## am-InGaZnO₄, Zn atom (neighbours O at 1.94, 1.98 and 2.06 Å; H at 1.72 and 1.74 Å; nearest metal Zn at 2.71 Å; 1.72 Å from the defect) at an O vacancy holding two H (charge +1; as two H on metals; the missing O was bonded to 1 Ga and 3 Zn; nearest metals Zn at 1.8 Å, Zn at 1.9 Å, Zn at 2.6 Å, Ga at 3.1 Å and In at 3.4 Å)
HSE06 on r²SCAN geometries results
remark: a learned potential made the glass; the structure isn't a minimum in HSE06; the isotropic part lacks core polarization; this form is never the stable one in HSE06
zinc-67 isotropic hyperfine constant: -53.8 MHz
⁶⁷Zn hyperfine principal value (smallest in magnitude): -35.1 MHz
principal ⁶⁷Zn HFCC (middle in magnitude): -60.2 MHz
principal value of A(⁶⁷Zn) with the largest magnitude: -66.2 MHz